{"formula": "gaseous AlCl(OH2)", "case": "name: aquachloroaluminium", "xc": "ωB97M-V//ωB97X-D3(BJ)", "Al(3p) character of the attached electron's orbital after anion fragmentation [%]": 91, "Cl(3p) character of the attached electron's orbital after anion fragmentation [%]": 4, "square root of the mean-square radius of the fragmented anion's excess-electron orbital [angstrom]": 2.7}
{"formula": "gaseous AlMe(OH2)", "case": "name: aqua(methyl)aluminium", "xc": "ωB97M-V//ωB97X-D3(BJ)", "remark": "more diffuse functions might bind the anion more; the ion is at best metastable", "Al(3p) character of the attached electron's orbital after anion fragmentation [%]": 96, "square root of the mean-square radius of the fragmented anion's excess-electron orbital [angstrom]": 2.9}